DFT results

With r²SCAN, we obtain for Cu2CdGeTeS3 in Cm (at 300 K) a phononic part of the thermal conductivity of 3.6 W m-1 K-1, a kL (no isotope scattering) of 3.6 W m-1 K-1, a polycrystalline lattice thermal conductivity (100 nm grain size) of 1.8 W m-1 K-1, a lattice thermal diffusivity of 2.0 mm²/s, a CV of 1.77 MJ/(m³ K) and a specific-heat-weighted anharmonic phonon linewidth in percent of frequency of 2.8.
With r²SCAN, we obtain for BaSr3Sn2 in Pmc2_1 (at 300 K) a lattice thermal conductivity (κl) along [100] of 0.85 W m-1 K-1, a κL along b of 0.86 W m-1 K-1 and a lattice thermal conductivity κl in the c direction of 0.81 W m-1 K-1.
Calculations on YbAsO4 in I4_1/amd (at 300 K) with r²SCAN yield a lattice thermal conductivity (κl) along [100] of 8.5 W m-1 K-1, a κL along b of 8.5 W m-1 K-1 and a lattice thermal conductivity κl in the c direction of 10 W m-1 K-1.
With r²SCAN, we obtain for KLa2TaO6 in C2/m (at 300 K) a phononic part of the thermal conductivity of 3.8 W m-1 K-1, a kL (no isotope scattering) of 3.8 W m-1 K-1, a polycrystalline lattice thermal conductivity (100 nm grain size) of 2.7 W m-1 K-1, a lattice thermal diffusivity of 1.8 mm²/s, a CV of 2.14 MJ/(m³ K) and a specific-heat-weighted anharmonic phonon linewidth in percent of frequency of 2.4.